DFT results

wurtzite ZnO with 16.7% Mg on the cation sublattice, (0001) film at 0% biaxial strain, one quasi-random Zn40Mg8O48 cell
functional: r²SCAN+rVV10
effective CN of Zn: 4.0
mean bond length around Zn: 1.969 Å
effective CN of Mg: 4.0
mean bond length around Mg: 1.959 Å
effective CN of O: 4.0
mean bond length around O: 1.967 Å